First-principles data

| Compound | Symmetry | System | Functional | Remark | Result |
|---|---|---|---|---|---|
| Si–Si bond breaking by NH3 attack on SiH(SiH3)2-SiH3 in water (cluster model for Si) | - | direct reaction in 1 M etchant without forming an adduct, 3 extra explicit solvent waters | PBE0-D3(BJ)/SMD//B3LYP-D4 | this method missed its lab check | G(reactant complex) − G(separated reactants) at 25 °C 29.4 kJ mol⁻¹; Gibbs energy of the transition state relative to the separated reactants (Si-N forms, Si-Si breaks and H transfer, 25 °C) 147.6 kJ/mol; G_rel of the product complex (25 °C, reference: infinitely separated reactants) 29.5 kJ mol⁻¹ |
| In3AlAs4 | P-43m | Sn on Al's site, an ordered alloy | r2SCAN+rVV10 | - | tin Bader net charge at a total defect charge of +1 0.87 e |
| Si(111) capped by a monolayer of H, one on each topmost Si | - | etch step (*Si)3SiF + HF(g) + NH3(g) → (*Si)2SiF2 + *SiH + NH3(g) (HF breaking the Si-Si back bond, with NH3 as the proton's relay), 1.15 nm^2 surface supercell | ωB97M-V//r2SCAN+rVV10 with a CCSD(T) cluster correction | r2SCAN+rVV10 missed its lab check on barriers; a higher saddle may lie on the way; the saddle covers only a later part of the step | E_a from the adsorbed state 1.81 eV; relative energy of the transition state, with the separated reactants as zero 0.97 eV |
| amorphous multicomponent oxide with In, Ga and Zn cations in a mole ratio of 4:2:3 | - | O atom (bonded to 2 In and 1 Ga; 3.51 Å from the defect) at interstitial H (charge +1; as a hydroxyl; nearest metals Zn at 2.3 Å, In at 2.4 Å, Ga at 2.5 Å, Zn at 2.7 Å and In at 3.0 Å) | LAK on r2SCAN geometries | such values missed their lab check; a learned potential made the glass; includes a lasting rearrangement of the glass | ¹⁷O NMR quadrupolar coupling parameter C_Q 4.21 MHz |
| third transition state in the aqueous cleavage of the Ge-Si bond of Ge(OSiH3)2(SiH3)-SiH3 (a cluster model of SiGe under its native oxide) by OH⁻ | - | 3 further explicit waters, etchant at 1 mol/L, associative path; at this point: H transfer | B3LYP-D4/C-PCM | - | Ge–Si distance to the leaving group 4.077 Å; modulus of the imaginary frequency ω_i 1092 cm^-1 |
| gas-phase bond cleavage in TaF5(OH2)⁻ yielding TaF4(OH2) + F⁻ | - | - | ωB97M-V//ωB97X-D3(BJ) | not checked against measurements | energy of dissociation at 0 K 3.61 eV |
| CH3CC adsorbed on Cu(111) | - | - | rev-vdW-DF2 | - | Bader charge on the adsorbate (net) -0.42 e; ΔΦ (after minus before adsorption) at one adsorbate per 0.9 nm² -0.81 eV; top harmonic vibrational frequency of the adsorbed species 2996 cm^-1 |
| intermediate in the aqueous cleavage of the B-F bond of [B(OH)F2-F]⁻ by acid hydrolysis with H3O⁺ | - | 3 further explicit waters, etchant at 1 mol/L, dissociative path; at this point: with the bond broken and nothing in its place | B3LYP-D4/C-PCM | - | B–F distance to the leaving group 2.514 Å |
| interstitial H in amorphous Ga-Zn oxide (Ga:Zn = 1:1) | - | 162-atom sample no. 7 | HSE06 (relaxed in HSE06) | a learned potential made the glass; not checked against measurements; the RPA puts such levels lower in energy | conduction band minimum minus the (+1/-1) transition level from the lowest formation energy over sites in each charge state (only the hydride included for -1) -0.21 eV; trap depth below E_C of the (+1/-1) level, with the energetically preferred site taken for each charge -0.21 eV |
| a-SiO2 with an OH site density of 4.1 sites/nm² | - | reaction [C4H9O3P]H* + MoF6 → [C4H9O3P]MoF5* + HF at a full inhibitor layer of butylphosphonic acid (bound by BuPO3H2 + OH* → PC4H10O3* + H2O; 3.4 per nm²), less one molecule per cell,, in-plane cell area 1.45 nm², pressure of the gas 10 Pa | transition-state theory on HSE06-D3(BJ)//r2SCAN+rVV10 | not checked against measurements; a higher saddle may lie on the way; from a constrained structure, not a true saddle; one patch of a glass that a learned potential made; the products lie above the transition state; the separated products may be too high; the slab has a lower form; the top may be a constrained point on the way into the layer; with estimated vibrations | log10 of the net rate per site in s⁻¹ at 250 °C, ignoring competing reactions -1.1; log10 of the net rate per site in s⁻¹ at 400 °C, ignoring competing reactions -1.1; log10 of the net rate per site in s⁻¹ at 550 °C, ignoring competing reactions -1.0 |
| GaAs | - | Cr_{Ga}, net magnetization 2 μB (q = +1), 3 μB (q = 0) | r2SCAN | may be a broken-symmetry spin state; from an extrapolated curve; such barriers missed their lab check, and real ones can be far lower | classical electron-capture energy barrier from the crossing of the configuration-coordinate curves, initial charge +1 0.82 eV |
| 1T-HfS2 (monolayer, free-standing), defect: O adatom | - | - | dielectric-dependent range-separated hybrid r2SCAN | - | ground-state charge for electron chemical potential at midgap 0.00 e; most positive stable charge state 2 e; lowest accessible stable charge state q -2 e |